Computed values

[r2SCAN] Mg3Pd5 (No. 55): real relative permittivity (n² − k²) at 633 nm = -8.0, imaginary part of the dielectric constant at a wavelength of 633 nm = 16
[r2SCAN] Sc2TaRu3 (No. 65): real relative permittivity (n² − k²) at 633 nm = 8.3, imaginary part of the dielectric constant at a wavelength of 633 nm = 25
[r2SCAN] LaAuAl (No. 62): real relative permittivity (n² − k²) at 633 nm = 0.71, imaginary part of the dielectric constant at a wavelength of 633 nm = 20
[r²SCAN+rVV10] ordered Bi2Te2.5Se0.5 (No. 12): real relative permittivity (n² − k²) at 633 nm = 11, imaginary part of the dielectric constant at a wavelength of 633 nm = 23